First-principles data

## Pd_W defect in a free-standing 2H-WSe2 monolayer
DFT-HSE06 results
remark: the spin is unsure; may be a broken-symmetry spin state; such sites, shapes and spins missed their lab check
total magnetic moment (spin only) in charge state 0: 0.0 Bohr magnetons

## cyclo[C(C)CCHCHCH] adsorbed on Al/Sc-terminated Al3Sc(111)
RPBE//rev-vdW-DF2 results
remark: the same calculation in rev-vdW-DF2 missed its lab check
ΔE_f [CH4(g)/H2(g) reference]: 9.16 eV

## (2×2)-O_fcc/Ir(111) at θ_O = 0.25, Si atom (bonded to N and 3 C) of intact adsorbed SiMe3(NMe2), coverage 0.98 per nm²
PBEsol ΔSCF on r²SCAN+rVV10 geometries results
remark: not checked against measurements; at best metastable, as a reacted form is lower; the hole is probably overscreened in this small cell
core-level Si 2p3/2 binding-energy shift (relative to Si bonded to N and 3 C in gaseous SiMe3(NMe2), after adding the adsorbate-free surface's work function): 0.27 eV

## polar Pca2₁ phase of ZrO2 with 18.8 cat.% Gd and compensating vacancies on 4.69% of O sites, stress-free, one quasi-random Zr26Gd6O61 cell
DFT-PBEsol results
remark: the polar phase is strongly distorted; a more distorted form of the stress-free polar phase is lower
mean static dielectric constant at fixed strain: 29.5
static dielectric constant for E ∥ a (long axis), clamped cell: 24.8
low-frequency dielectric constant along [010], clamped cell: 28.4
ε_cc(0) at fixed strain, c being the polar axis: 35.3

## Si, N at a substitutional site complexed with Ge at a substitutional site, charge -1, atom: Ge with 3 Si at 2.38 to 2.39 Å and 1 N at 3.02 Å, part of the defect
PBEsol ΔSCF on r²SCAN geometries results
remark: such values missed their lab check; one k-point can split like atoms by about 0.3 eV
Ge 2p core-level binding energy shift relative to substitutional Ge on the Si site in charge state 0: -1.09 eV

## layered hexagonal phase of AlN with a gadolinium cation fraction of 16.7%, constrained to stay flat, clamped to the wurtzite phase's (0001) plane at +2% biaxial strain, one quasi-random Al40Gd8N48 cell
r²SCAN+rVV10 results
mean Bader net atomic charge on aluminum: 2.50 e
mean Bader net atomic charge on gadolinium: 1.85 e
mean Bader net atomic charge on nitrogen: -2.40 e

## BAs (space group F-43m), full screw dislocation, Burgers vector 1/2⟨110⟩, line along ⟨110⟩, core structure: glide set, reconstructed with a double period, dipole array with cores 17 Å apart
dielectric-dependent r²SCAN hybrid on r²SCAN geometries results
remark: the same calculation in r2SCAN missed its lab check; the lowest core is split in two, so its energy depends on the cell
relative core energy ΔE_core (vs the r2SCAN ground-state core): 0.087 eV/Å

## β-Ga2O3 (space group C2/m), Te on O's site, on the O site with 3 Ga neighbours at a mean 1.91 Å, net spin 1 μB at charge +1 and 0 μB at charge 0
DFT-r2SCAN results
remark: one charge is never the lowest (negative U); such energies were too low in their lab check
vertical emission energy for radiative electron capture at charge state +1: 0.67 eV
vertical absorption energy for exciting an electron from the defect at charge 0 to the conduction band: 2.53 eV

## perovskite CaTiO3 with 2 Al substituting for Ti and 1 O vacancy per 8 formula units, lowest arrangement found, stress-free, space group P1, pseudocubic axes a ≤ b ≤ c, single domain at 0 K and fixed strain
r²SCAN+rVV10 with PBEsol's Born charges and ε∞ results
remark: this method missed its lab check; a very soft mode makes the permittivity uncertain along one axis; the cell is polar, so this may be a frozen ferroelectric's response; r2SCAN+rVV10 overestimates undoped CaTiO3's permittivity
average total (electronic + ionic) dielectric constant: 141
static k-value in the a direction: 64.1
static permittivity ε_b: 73.5
zero-frequency relative permittivity for E ∥ c: 284

## dimerized Si0.5Ge0.5(100)-(2×1) with all dimer atoms singly capped by hydrogen, etch step (*Ge)(*GeH)(*Si)Si(OH) + H2O(g) → (*Ge)(*Si)Si(OH)2 + *GeH2 (H2O breaking the Si-Ge dimer bond), at the Si that starts bonded to O at 1.66, Si at 2.36, Ge at 2.40 and Ge at 2.46 Å, whose 2.46 Å bond breaks, 1.22 nm² cell
HSE06-D3(BJ)//r²SCAN+rVV10 results
remark: not checked against measurements; one random arrangement of the alloy
pre-reaction adsorption energy (negative = favorable): -0.44 eV
E_rxn (product minus isolated reactants): -0.94 eV

## clean (100) surface of TiN, MoCl5 adsorbed on a full inhibitor layer of trichloro(propyl)silane (bound by Si(nPr)Cl3 → SiC3H7Cl2* + Cl*; 1.7 per nm²), 1.78 nm² cell, gas at 10 Pa
transition-state theory on r²SCAN+rVV10 results
remark: not checked against measurements; with estimated vibrations
log10(θ) at adsorption-desorption equilibrium for the intact molecule, 400 °C, reactions ignored: 0.0

## CH3Cl adsorption on Ru/Si-terminated CsCl-type RuSi(110)
detailed balance with unit sticking on r²SCAN+rVV10//rev-vdW-DF2 results
remark: the same calculation in rev-vdW-DF2 missed its lab check on binding energies
lg(k_des/s⁻¹) at T = 200 °C: 9.6
lg(k_des/s⁻¹) at T = 300 °C: 10.5
lg(k_des/s⁻¹) at T = 400 °C: 11.1

## the gas-phase dissociative electron attachment e⁻ + ZrF2(NMe2)2 → ZrF(NMe2)2 + F⁻
r²SCAN-D4//ωB97X-D3(BJ) results
remark: not checked against measurements
thermochemical threshold E_th(0 K): 3.36 eV

## SiH3(NEt2) adsorbed on bare α-Al2O3(0001), coverage 0.73 per nm², reacted: split into SiC4H12N (on Al and O) and H (on Al), 1 Si-H bond opened
rev-vdW-DF2//r²SCAN+rVV10 results
remark: not checked against measurements; other products may be lower
adsorption energy with surface reaction, referenced to the gas-phase molecule (exothermic negative): -2.41 eV

## loss of one H atom from adsorbed C2H2 to the Mo(110) surface, leaving CHC* and H*
RPBE//rev-vdW-DF2 results
remark: not checked against measurements
reaction energy for separately adsorbed reactants and products: 0.01 eV

## Al3Zr (space group I4/mmm), Co substituting for Al, the 4e Al site, D023 structure
PBEsol + defect scattering theory results
remark: not checked against measurements; the functionals differ widely
direction-averaged residual resistivity per atomic percent in the dilute limit: 41.9 μΩ cm per at.%

## the reaction RuCl2(CO)3(g) + 4 Al(CH3)3(g) → RuAl2(s) + 2 Al(CH3)2Cl(g) + 3 CO(g) + 8 CH3(g)
r²SCAN+rVV10//rev-vdW-DF2 results
remark: this method missed its lab check, putting depositions too far uphill
electronic reaction energy ΔE_r: 10.65 eV
Gibbs free energy of reaction at 200 °C and 1 bar partial pressure of each gas: 4.75 eV
Gibbs free energy of reaction at 300 °C and 1 bar partial pressure of each gas: 3.69 eV
Gibbs free energy of reaction at 400 °C and 1 bar partial pressure of each gas: 2.65 eV

## bare ruthenium(0001), reaction Ru(dmbd)(CO)3 → C9H9O3Ru* + H* (by C-H scission; Ru(dmbd)(CO)3 = tricarbonyl(2,3-dimethylbutadiene)ruthenium) at a full inhibitor layer of aniline (bound by aniline → C6H6N* + ½ H2; 1.9 per nm²), 1.57 nm² cell
rev-vdW-DF2//r²SCAN+rVV10 results
remark: not checked against measurements; other bonds change too
ΔE, separated reactants → adsorbed products: -2.37 eV

## gas-phase dissociation AlMe2(iPr)⁺ → AlMe2⁺ + iPr
ωB97M-V//ωB97X-D3(BJ) results
remark: not checked against measurements
ΔE_diss(0 K): 1.23 eV

## monoclinic (P21/c) HfO2 with Dy on 12.5% of the cation sites and compensating vacancies on 3.12% of the O sites, stress-free, one quasi-random Hf28Dy4O62 cell
DFT-r2SCAN results
remark: not checked against measurements
shortest edge length of the pseudo-cubic unit cell: 5.163 Å
length of the middle pseudocubic axis: 5.208 Å
largest pseudocubic lattice parameter: 5.325 Å

## SiCl4 adsorbed on bare InP(110), coverage 0.68 per nm², intact
HSE06-D3//r²SCAN+rVV10 results
remark: the same calculation in r2SCAN+rVV10 missed its lab check; at best metastable, as a reacted form is lower in r2SCAN+rVV10
E_slab+ads − E_slab − E_ads,free: -0.71 eV

## the reaction Rh(C2H4)2(Cp)* + O* → Rh(C2H4)2* + cyclo[CH(O)CHCHCHCH]* on Rh(111)
optB88-vdW//rev-vdW-DF2 results
remark: this method puts whole depositions too far uphill
reaction energy for separately adsorbed reactants and products: -0.90 eV

## the Σ51 (772)[1-10] symmetric tilt grain boundary in bcc W
RPBE results
remark: not checked against measurements
work of separation: 4.24 J/m^2

## α-quartz SiO2 (space group P3221), Cu substituting for Si, charge -1, spin 1, about C2 symmetry, nucleus: Si with 4 O at 1.58 to 1.63 Å, 3.14 Å from the atom with the most spin, mean of 2 alike
DFT-HSE06 results
atomic spin population (Voronoi partitioning): 0.005 electrons
integrated p spin density inside the atomic PAW sphere: 0.001 electrons
d-projected spin magnetization within the atom's PAW sphere: 0.003 electrons